Compound & Symmetry & Method & Refractive index extrapolated to infinite wavelength & Clamped-ion dielectric permittivity ε(∞) & Refractive index n (λ = 589 nm) & Long-wavelength refractive-index anisotropy & 589 nm birefringence & Abbe coefficient \\
\hline
KLaCdBr6 & P-31c & r2SCAN+rVV10 shifted to the HSE06 gap & 1.81 & 3.26 & 1.85 & 0.025 & 0.030 & 27 \\
Cs4ThO4 & C2/m & r2SCAN+rVV10 shifted to the HSE06 gap & 1.92 & 3.70 & 1.98 & 0.040 & 0.050 & 21 \\